DFT results

Task: estimate the r2SCAN+rVV10//rev-vdW-DF2 result for AlHF surface species on a NiAl(100) slab with aluminum termination (remark: the same calculation in rev-vdW-DF2 missed its lab check).
Answer: ΔE<sub>form</sub> with Al(s) and HF(g) as reference states -2.77 eV

Task: estimate the rev-vdW-DF2 result for cyclo[C(CH)CCCCH(O)] adsorbed on Ir(100) (remark: this method missed its lab check).
Answer: formation energy relative to CH<sub>4</sub>(g), H<sub>2</sub>O(g) and H<sub>2</sub>(g) 8.35 eV

Q: What does r2SCAN+rVV10//rev-vdW-DF2 give for Al(CH3CH(CH2)CH3)(CH2CHCH2) adsorbed on Al-terminated Ni2Al3(10-11) (remark: the same calculation in rev-vdW-DF2 missed its lab check)?
A: The formation energy E<sub>f</sub> with respect to solid aluminum and gaseous CH<sub>4</sub> and H<sub>2</sub> is 4.52 eV.

Task: estimate the rev-vdW-DF2 result for SiCl<sub>2</sub>OH surface species on a Mo<sub>5</sub>Si<sub>3</sub>(110) slab with silicon termination (remark: this method missed its lab check).
Answer: ΔE<sub>form</sub> (ref. H<sub>2</sub>O(g), SiH<sub>4</sub>(g), HCl(g), H<sub>2</sub>(g)) -3.81 eV

Q: What does RPBE//rev-vdW-DF2 give for NH<sub>2</sub> adsorbed on Ru(0001) precovered with hexafluoroacetylacetonate at 1.3 per nm² (1.59 nm² cell, hfac: hexafluoroacetylacetonate) (remark: the same calculation in rev-vdW-DF2 missed its lab check on clean surfaces)?
A: The E<sub>f</sub> (vs. NH<sub>3</sub>(g), H<sub>2</sub>(g)) is -0.14 eV.

Task: estimate the rev-vdW-DF2 result for CH<sub>3</sub>C(CH<sub>2</sub>)C(CH<sub>3</sub>)CH<sub>3</sub> adsorbed on the Al/Ru-terminated RuAl(110) surface (remark: this method missed its lab check).
Answer: E<sub>f</sub> (vs. CH<sub>4</sub>(g), H<sub>2</sub>(g)) 3.38 eV

Task: estimate the HISS result for interstitial In near the amorphous-SiO<sub>2</sub>-on-amorphous-InGaZnO<sub>4</sub> interface (model 2) (3.7 Å into the amorphous SiO2 from interface 2, bonded to 4 O at charge +3, bonded to 1 O at charge +1, Fermi level at the VBM of amorphous InGaZnO4, against tetragonal In) (remark: one site in one model; includes a wider rearrangement of the stack; not converged with the cell's size; a hybrid's energy for a metal is a doubtful reference; not checked against measurements).
Answer: ΔH<sub>f</sub> (q = +2) -6.24 eV

Q: What does r2SCAN+rVV10//rev-vdW-DF2 give for EtCp adsorbed on Ni/Si-terminated NiSi(111) precovered with 1.3 (EtCp) per nm² (1.54 nm² of surface per periodic cell) (remark: the same calculation in rev-vdW-DF2 missed its lab check on clean surfaces)?
A: The E<sub>f</sub> (vs. CH<sub>4</sub>(g), H<sub>2</sub>(g)) is 6.05 eV.

Q: What does DFT-r2SCAN give for an O vacancy near the Si(001)/SiO<sub>2</sub> boundary (model no. 3) (5.6 Å inside amorphous SiO<sub>2</sub> from interface 1, site with 2 bonds to Si, E<sub>F</sub> set at E<sub>V</sub> of Si, exchange with O<sub>2</sub> molecules) (remark: one site in one model; includes a wider rearrangement of the stack; not converged with the cell's size; not checked against measurements)?
A: The ΔH<sub>f</sub> (q = +2) is 7.04 eV.

Task: estimate the DFT-r2SCAN result for amorphous indium gallium zinc oxide (In:Ga:Zn = 2:1:3 in atomic ratio) with interstitial oxygen (at a site where it rests at charge 0 as a peroxide ion, with O bonded to Zn at 1.98 Å, Zn at 2.06 Å, Zn at 2.07 Å, and O bonded to Zn at 1.92 Å, In at 2.20 Å, Fermi level at the conduction band minimum, against ½O2) (remark: a learned potential made the glass; not checked against measurements, and a related check on crystals missed; one site in one model).
Answer: charged-state formation energy (q = 0) 0.50 eV and charged-state formation energy (q = -2) -0.85 eV

Q: What does optB88-vdW//rev-vdW-DF2 give for CH3N(CH3)CH2CHN(CH3)CH3 adsorbed on Co/Si-terminated CoSi2(110) (remark: the same calculation in rev-vdW-DF2 missed its lab check)?
A: The formation energy relative to CH<sub>4</sub>(g), NH<sub>3</sub>(g) and H<sub>2</sub>(g) is 4.07 eV.

Q: What does optB88-vdW//rev-vdW-DF2 give for (CH<sub>3</sub>)<sub>3</sub>CN-precovered Mo(110) (2.9 (CH<sub>3</sub>)<sub>3</sub>CN per nm²) with adsorbed CH<sub>2</sub>CH<sub>2</sub>I (1.75 nm² of surface per periodic cell) (remark: the same calculation in rev-vdW-DF2 missed its lab check on clean surfaces; an adsorbed state may be short-lived)?
A: The formation energy relative to CH<sub>4</sub>(g), HI(g) and H<sub>2</sub>(g) is 0.73 eV.

Q: What does DFT-r2SCAN give for Zn replacing Hf near the interface of an amorphous HfO<sub>2</sub> layer on amorphous In<sub>3</sub>GaZn<sub>2</sub>O<sub>8</sub> (2.5 Å from interface 2 into the amorphous HfO<sub>2</sub> layer, 7 O neighbours, Fermi level at the valence-band maximum of amorphous In<sub>3</sub>GaZn<sub>2</sub>O<sub>8</sub>, elemental references hcp Zn and hcp Hf) (remark: one site in one model; not checked against measurements)?
A: The ΔH<sub>f</sub> (q = -1) is 10.48 eV and the ΔH<sub>f</sub> (q = -2) is 10.83 eV.

Task: estimate the r2SCAN+rVV10//rev-vdW-DF2 result for the cyclic fragment cyclo[CCH<sub>2</sub>CH<sub>2</sub>CHCHCH<sub>2</sub>CH<sub>2</sub>CH] adsorbed at the Al/Cu-terminated (101) facet of θ-CuAl<sub>2</sub> (remark: the same calculation in rev-vdW-DF2 missed its lab check).
Answer: E<sub>f</sub> (vs. CH<sub>4</sub>(g), H<sub>2</sub>(g)) 8.54 eV

Task: estimate the rev-vdW-DF2 result for CH3O adsorbed on Rh(111) precovered with 9.9 F per nm² (1.01 nm² cell) (remark: this method missed its lab check on clean surfaces).
Answer: formation energy relative to CH<sub>4</sub>(g), H<sub>2</sub>O(g) and H<sub>2</sub>(g) 0.66 eV and ΔE<sub>ads</sub> relative to the clean surface (positive = weaker adsorption) -0.18 eV